Simulation summary

Compound	Space group	Case	Method	Result
orthorhombic Ta3 W1	Immm, orthorhombic	partner: MgO(001), face: (1 1 0)	r2SCAN	work of adhesion to MgO(001) by r2SCAN 1.42 J/m²; wetting ratio with MgO(001) by r2SCAN 0.22
orthorhombic B6 V5	Cmmm, orthorhombic	partner: MgO(001)	r2SCAN	work of adhesion to MgO(001) by r2SCAN 2.49 J/m²; wetting ratio with MgO(001) by r2SCAN 0.32
tetragonal Ta2Si (ditantalum silicide)	I4/mcm, tetragonal	partner: MgO(001)	r2SCAN	work of adhesion to MgO(001) by r2SCAN 1.09 J/m²
orthorhombic Al3 Hf1 Y1 Zr7	Amm2, orthorhombic	-	r2SCAN	work of adhesion to MgO(001) by r2SCAN 1.72 J/m²
theta-copper dialuminide	-	-	r2SCAN	work of adhesion to MgO(001) by r2SCAN 0.81 J/m²; energy of the interface with MgO(001) by r2SCAN 1.62 J/m²; wetting ratio with MgO(001) by r2SCAN 0.30
monoclinic N1 Ta3	C2/c, monoclinic	-	r2SCAN	work of adhesion to MgO(001) by r2SCAN 1.21 J/m²; wetting ratio with MgO(001) by r2SCAN 0.22
tetragonal Bi1 Cu2 Sc5	P4/mmm, tetragonal	partner: MgO(001)	r2SCAN	work of adhesion to MgO(001) by r2SCAN 1.54 J/m²
tetragonal Be1 Ti2	I4/mcm, tetragonal	partner: MgO(001)	r2SCAN	work of adhesion to MgO(001) by r2SCAN 1.38 J/m²; wetting ratio with MgO(001) by r2SCAN 0.29; energy of the interface with MgO(001) by r2SCAN 2.13 J/m²
V3B	Cmcm	partner: MgO(001), face: (0 1 0)	r2SCAN	work of adhesion to MgO(001) by r2SCAN 2.31 J/m²; wetting ratio with MgO(001) by r2SCAN 0.42; energy of the interface with MgO(001) by r2SCAN 1.55 J/m²